Task: estimate the r²SCAN on HSE06 geometries result for Fe_Zr in monoclinic ZrO2 (charge +2, spin 3, about C1 symmetry, nucleus: Zr with 7 O at 2.04 to 2.28 Å, 3.13 Å from the atom with the most spin) (remark: hardly checked against measurements for such a metal; the isotropic part lacks core polarization; in a test radical the isotropic part was over 25% off the all-electron value).
Answer: axial ⁹¹Zr hyperfine coupling b (A∥ = a + 2b) -0.48 MHz

Q: What does r²SCAN with a full core hole give for an O atom (of a hydroxyl; neighbours Zn at 1.99 Å (which has 4 O), Zn at 2.01 Å (4 O), Zn at 2.02 Å (4 O); H at 0.995 Å; 1.0 Å from the defect) at interstitial H (charge +1; as a hydroxyl; nearest metals Zn at 2.5 Å, Zn at 2.5 Å, Zn at 2.5 Å, Zn at 2.6 Å and Zn at 2.7 Å) in amorphous oxide of In and Zn in the atomic ratio 1:3 (1 eV broadening, energy scale calibrated to ZnO's measured peak) (remark: such values missed their lab check; a learned potential made the glass)?
A: The onset of the O K-edge absorption (where the cross-section reaches 0.25 Mb) is 533.90 eV, the centroid of the O K-edge absorption (over 528 to 548 eV) is 539.64 eV, the peak energy of the O K-edge absorption (1st of 2 peaks) is 536.4 eV and the peak energy of the O K-edge absorption (2nd of 2 peaks) is 539.7 eV.

Q: What does ωB97M-V//r²SCAN+rVV10 give for the reaction [C2H3O2]* + Mo(CO)6 → [C2H3O2]Mo(CO)5* + CO at a full inhibitor layer of acetic acid (bound by AcOH + OH* → C2H3O2* + H2O; 3.4 per nm²), less one molecule per cell, on a-SiO2 (4.1 OH/nm²) (1.45 nm² cell) (remark: not checked against measurements; one patch of a glass that a learned potential made; the slab has a lower form)?
A: The transition-state energy (relative to the separated reactants) is 0.76 eV, the activation barrier (from the adsorbed state) is 1.44 eV, the reaction energy (from the separated reactants to the adsorbed products) is 0.14 eV and the reaction energy (from the separated reactants to the separated products) is 0.33 eV.

Q: What does LAK give for TiReSi (P-62m, no. 189) (r2SCAN structure)?
A: The ballistic conductance per area (across the (0001) plane) is 0.298 ×10¹⁵ S/m², the ballistic conductance per area (across the (10-10) plane) is 0.140 ×10¹⁵ S/m², the ballistic conductance per area (across the (11-20) plane) is 0.145 ×10¹⁵ S/m² and the ballistic conductance per area (across the (10-11) plane) is 0.274 ×10¹⁵ S/m².

Q: What does rev-vdW-DF2 give for the Langmuir–Hinshelwood step cyclo[C(CH)CHCHCHCH](a) + O(a) → cyclo[C(C)CHCHCHCH](a) + OH(a) over Ru(0001) (remark: not checked against measurements)?
A: The reaction energy (each species adsorbed separately) is 0.46 eV.

Q: What does r²SCAN give for tetragonal HfO2:Ce (P42/nmc, Ce at 6.25% of cations) (clamped to the polar phase's (111) plane at +2% biaxial strain, in its own lowest orientation, one quasi-random Hf30Ce2O64 cell) (remark: the same calculation in r2SCAN+rVV10 missed its lab check; the tetragonal cell is distorted, and is tetragonal only on average)?
A: The energy relative to the polar Pca21 film is 26.4 meV per formula unit.

Q: What does RPBE//rev-vdW-DF2 give for the reaction Ir(MeCp)(cod)* → Ir(MeCp)* + cod* on Ir(111) (cod: 1,5-cyclooctadiene) (remark: DFT didn't follow the whole path; the reactant is unbound in this method, so this means little)?
A: The activation barrier from the adsorbed reactant is 2.18 eV.

Q: What does scalar-relativistic r²SCAN give for an isolated neutral Kr–Rb atom pair (lowest electronic state found, positive if the Rb end is positive)?
A: The dipole moment (2.2 Å apart) is -0.57 D, the dipole moment (2.4 Å apart) is -1.17 D, the dipole moment (2.6 Å apart) is -1.64 D, the dipole moment (2.8 Å apart) is -1.88 D, the dipole moment (3 Å apart) is -1.95 D and the dipole moment (3.25 Å apart) is -1.86 D.

Task: estimate the r²SCAN result for an In atom (bonded to 6 O; to 5 O without the defect; 2.94 Å from the defect) at an O vacancy (charge +2; the missing O was bonded to 4 In; nearest metals In at 2.1 Å, In at 2.3 Å, In at 2.7 Å, In at 2.9 Å and In at 3.2 Å) in amorphous multicomponent oxide with In, Ga and Zn cations in a mole ratio of 10:1:1 (remark: not checked against measurements; a learned potential made the glass; without the cell's charged background, about 0.2 eV higher per unit of positive charge; with the core hole its sign may differ).
Answer: initial-state In 1s binding-energy shift (relative to its element's mean in the defect-free film) 0.01 eV and initial-state In 1s binding-energy shift (relative to the same atom without the defect) 0.03 eV

Q: What does optB88-vdW//r²SCAN+rVV10 give for bis(ethylbenzene)molybdenum adsorbed on AlN(0001) with 0.75 ML NH2 + 0.25 ML NH3 on the surface Al atoms (1.00 nm² cell) (remark: not checked against measurements; a structure isn't fully relaxed; the polar slab has an unscreened field)?
A: The molecular adsorption energy (negative if bound) is -1.15 eV.

Task: estimate the scalar-relativistic r²SCAN result for an isolated neutral S–Pd atom pair (lowest electronic state found, the interaction energy over the bare nuclei's repulsion) (remark: not checked against measurements).
Answer: screening function (0.6 Å apart) 0.0435, screening function (0.7 Å apart) 0.0308, screening function (0.8 Å apart) 0.0214, screening function (0.9 Å apart) 0.0143, screening function (1 Å apart) 0.00954 and screening function (1.1 Å apart) 0.00635

Task: estimate the r²SCAN+rVV10 result for tetrakis(ethylmethylamido)hafnium adsorbed on a full inhibitor layer of pyridine (bound by pyridine → C5H4N* + ½ H2; 4.7 per nm²), less one molecule per cell, on bare Cu(111) (1.48 nm² cell).
Answer: shortest distance from the molecule's H to the surface's Cu 2.74 Å, height of the precursor's Hf above the undisturbed layer's top heavy atom 2.5 Å and net Bader charge of the adsorbed molecule -0.04 e

Q: What does r²SCAN give for interstitial O in a stack of amorphous SiO2 sandwiched between Ru(0001) electrodes, with an excess of 1.1 O per nm² (3.5 Å inside the electrode from interface 1, 10.5×10¹³ per cm²) (remark: one site in one model; not checked against measurements)?
A: The formation energy at the electrode's Fermi level (against O2 molecules) is 0.95 eV.

Q: What does ωB97M-V//ωB97X-D3(BJ) give for the gas-phase reaction Hf(CH3)2Cp2 + cyclo[CH2SiH2CH2SiH2] → Hf(CH2SiH2CH2SiH2(cyclo[CHCHCHCHCH]))(CH3)2Cp (second reactant: a molecular model of a carbosilane ring of two Si; surface modeled: a low-k organosilicate) (remark: another of the model's groups binds in the highest saddle, which may lie too low)?
A: The Eckart tunneling factor at the highest transition state (100 °C) is 1, the Eckart tunneling factor at the highest transition state (200 °C) is 1, the Eckart tunneling factor at the highest transition state (300 °C) is 1 and the Eckart tunneling factor at the highest transition state (400 °C) is 1.

Task: estimate the ωB97M-V//ωB97X-D3(BJ) result for gaseous CF3O⁻ (anion of: trifluoromethoxy radical).
Answer: ground-state spin multiplicity 1

Q: What does r²SCAN on HSE06 geometries give for a vacancy of Si in HfSiO4 (I41/amd) (charge 0, spin 1, about C1 symmetry, nucleus: O with 1 O at 1.21 Å, part of the defect and with the most spin) (remark: a lower, rearranged state exists; the state is in doubt; in a test radical the isotropic part was over 25% off the all-electron value)?
A: The isotropic ¹⁷O hyperfine coupling a is -66.1 MHz and the axial ¹⁷O hyperfine coupling b (A∥ = a + 2b) is 49.5 MHz.

Task: estimate the RPBE on r²SCAN+rVV10 geometries result for Rh adatom on free-standing graphene with a divacancy (remark: not checked against measurements; leaving the opening costs more).
Answer: barrier to pass through the sheet from where it lands 0.88 eV

Task: estimate the r²SCAN-D4/SMD//B3LYP-D4 with no outer waters result for the aqueous conversion of [Cu(C3H6NO2)(H2O)] (T-shaped, singlet, ligand bound by 1 amine N and 1 carboxyl O) to [Cu(C3H6NO2)(H2O)3] (tetrahedral, singlet, ligand bound by 1 amine N) (balanced by liquid water; ligand, in any protonation state: β-alaninate) (remark: not checked against measurements).
Answer: standard Gibbs energy change at 25 °C 15.2 kJ/mol

Q: What does HSE06 ΔSCF on r²SCAN geometries give for an O atom (neighbours Zn at 2.06 Å (which has 4 O), In at 2.09 Å (5 O), In at 2.12 Å (3 O), In at 2.17 Å (5 O); 2.53 Å from the defect) at an O vacancy holding one H (charge -1; as H on metal; the missing O was bonded to 1 In, 1 Ga and 1 Zn; nearest metals Ga at 1.8 Å, Zn at 1.9 Å, In at 2.6 Å, Ga at 2.8 Å and Ga at 3.4 Å) in a-InGaZnO4 at a low density of 5.53 g/cm³ (remark: not checked against measurements; a learned potential made the glass; metals trap two of the electrons, and in HSE06 such forms are almost never as stable as charge +1; without the cell's charged background, about 0.2 eV higher per unit of positive charge)?
A: The core-level O 1s binding-energy shift (relative to its element's mean in the defect-free film) is 0.37 eV.

Task: estimate the r²SCAN+rVV10 result for an O atom (bonded to 2 Si and Co of the surface) of reacted O3 (split into 2 × O (on Si) and O (on Co and Si)) on clean Si-Co-Si trilayer-terminated CoSi2(111) (coverage 0.91 per nm²) (remark: other products may be lower).
Answer: shortest bond length O-Si (to the surface) 1.66 Å, longest bond length O-Si (to the surface) 1.76 Å, bond length O-Co (to the surface) 1.99 Å and height above the adsorbate-free surface's top heavy atom 0.0 Å

Task: estimate the RPBE on rescaled r²SCAN geometries result for S_i in RuAl (Pm-3m, no. 221) (most stable site, S next to 2 Al and 4 Ru, S taken from H2S with release of H2) (remark: not checked against measurements).
Answer: solution energy (without zero-point energy) 3.13 eV and solution energy (with zero-point energy from r2SCAN) 3.08 eV

Q: What does B2GP-PLYP-D3(BJ)//ωB97X-D3(BJ) give for gaseous SF4Br (name: bromotetrafluorosulfur) (remark: not checked against measurements)?
A: The anion vertical detachment energy is 4.42 eV.

Task: estimate the PBE0-D3(BJ)/SMD//B3LYP-D4 result for aqueous-phase, H2PO4⁻-mediated Si–N hydrolysis of the SiN_x cluster model SiF3-NHSiH3 (3 further explicit waters, etchant at 1 mol/L, associative path) (remark: this method missed its lab check; in ωB97M-V/SMD it lies below a neighboring minimum, so is no barrier from that side).
Answer: Gibbs energy of the fourth transition state relative to the separated reactants (H transfer, 25 °C) -33.7 kJ/mol and Gibbs energy of the seventh transition state relative to the separated reactants (H transfer, 25 °C) -29.6 kJ/mol

Task: estimate the HSE06 (partly with r²SCAN force constants) + 3- and 4-phonon and isotope scattering result for wurtzite GaN (P63mc) (remark: not checked against measurements).
Answer: mean phonon scattering rate at 300 K (1 THz) 1.2 ns⁻¹, mean phonon scattering rate at 300 K (1.5 THz) 2.2 ns⁻¹, mean phonon scattering rate at 300 K (2 THz) 3.8 ns⁻¹, mean phonon scattering rate at 300 K (3 THz) 12 ns⁻¹, mean phonon scattering rate at 300 K (4 THz) 30 ns⁻¹ and mean phonon scattering rate at 300 K (6 THz) 29 ns⁻¹

Q: What does ωB97X-D3(BJ) give for the gas-phase abstraction Rh(C2H4)2(acac) + H → Rh(CH3C(O)CHC(CH2)O)(C2H4)2 + H2 (acac: acetylacetonate)?
A: The Hirshfeld charge on the Rh in the first product is 0.36 e, the H-H distance (new bond in the second product) is 0.76 Å and the H-H Mayer bond order (new bond in the second product) is 1.00.

Q: What does PBE0-D3(BJ)/SMD//B3LYP-D4 give for the wet-etch step in which HF in water breaks the Hf-O bond of the HfO2 cluster model Hf(OH)3-OHf(OH)3 (3 further explicit waters, etchant at 1 mol/L, a path on which the metal first binds the new group) (remark: this method missed its lab check; includes the metal's uptake of water; the metal may hold too few waters; forms with a further bridge, which can be much lower, were left out)?
A: The Gibbs energy of the reactant complex relative to the separated reactants (25 °C) is -66.4 kJ/mol, the Gibbs energy of the first transition state relative to the separated reactants (Hf-F forms, 25 °C) is -45.0 kJ/mol, the Gibbs energy of the intermediate relative to the separated reactants (with the bond whole and a new group other than water on the metal, 25 °C) is -119.4 kJ/mol, the Gibbs energy of the second transition state relative to the separated reactants (Hf-O breaks and H transfer, 25 °C) is -69.8 kJ/mol and the Gibbs energy of the product complex relative to the separated reactants (25 °C) is -86.8 kJ/mol.

Task: estimate the LAK on r²SCAN geometries result for a Ga atom (neighbours O at 1.86, 1.86, 1.89 and 1.98 Å; nearest metal Ga at 2.98 Å; 2.1 Å from the defect) at an O vacancy (charge +1; the missing O was bonded to 1 In and 2 Ga; nearest metals In at 2.1 Å, Ga at 2.1 Å, Ga at 2.8 Å, Ga at 3.2 Å and Ga at 3.3 Å) in amorphous multicomponent oxide with In, Ga and Zn cations in a mole ratio of 1:3:2 (remark: a learned potential made the glass; it may ionize in a larger cell; this form is never the stable one in HSE06).
Answer: net s spin on the atom (in its PAW sphere) 0.009 electrons, net p spin on the atom (in its PAW sphere) 0.006 electrons and net d spin on the atom (in its PAW sphere) 0.008 electrons

Q: What does r²SCAN+rVV10 give for hexafluoroacetylacetone (enol) adsorbed on amorphous Si2N2O with 1.7 NH2, 3.4 OH and 3.4 NH per nm² (coverage 0.85 per nm², intact) (remark: not checked against measurements; one small patch, and a learned potential made the glass; the surface is metastable, as it has a lower form; at best metastable, as a reacted form is lower in r2SCAN+rVV10)?
A: The adsorption energy (negative if bound) is -0.86 eV.

Q: What does r²SCAN+rVV10 give for Mg-doped, O-deficient tetragonal Hf0.5Zr0.5O2 (P42/nmc) with Mg on 3.12% of cation sites and compensating vacancies on 1.56% of O sites (clamped to the polar phase's (111) plane at -2% biaxial strain, in its own lowest orientation, one quasi-random Zr16Hf15MgO63 cell) (remark: not checked against measurements; the tetragonal cell is distorted, and is tetragonal only on average)?
A: The mean optical permittivity is 4.81.

Q: What does HSE06-D3(BJ)//r²SCAN+rVV10 give for the reaction Cl* + H* → HCl(g) (recombinative desorption) at the two atoms of one dimer (Si-Cl and Si-H) on otherwise H-covered Si(001)-2×1, strained by +3.0% in its plane (2.51 nm² cell) (remark: not checked against measurements)?
A: The reaction energy (to the separated products) is 2.95 eV, the reaction energy (to the adsorbed products, before desorption) is 2.65 eV and the desorption energy of the gaseous product is 0.30 eV.

Q: What does HSE06 on r²SCAN+rVV10 geometries give for Zn/V co-doped zinc-blende AlN (25% Zn and 12.5% V, as fractions of cation sites) (stress-free, one quasi-random Al30Zn12V6N48 cell) (remark: not checked against measurements)?
A: The energy relative to the wurtzite phase is 39.1 meV per formula unit.

Task: estimate the r²SCAN+rVV10 + harmonic transition-state theory on rescaled r²SCAN geometries and vibrations result for B migration by the interstitial mechanism in Ni3Al (Pm-3m) (under 1 bar each of B2H6 and H2, as if the solution stayed dilute and no compound formed) (remark: not checked against measurements; run without spin, though r2SCAN would give the crystal moments; beyond the dilute limit, so only a formal value).
Answer: log10 of the permeability in atoms/(m s) (100 °C) 7.2, log10 of the permeability in atoms/(m s) (400 °C) 16.5 and log10 of the permeability in atoms/(m s) (800 °C) 20.9